Calculations on the second transition state in the aqueous oxidation of the Si-As bond of SiH2(OH)-AsH2 (a cluster model of arsenic-doped silicon) by peracetic acid with HF (3 further explicit waters, etchant at 1 mol/L, its parts already together, multistep oxidation; at this point: As-O forms, Si-As breaks, O-O breaks and 2 H transfers) with ωB97M-V/SMD//B3LYP-D4 yield a Wiberg bond order between the central Si and the leaving As of 0.77, an IAO partial charge of the central Si of 1.06 e and an IAO-derived partial atomic charge on the As being displaced of -0.13 e.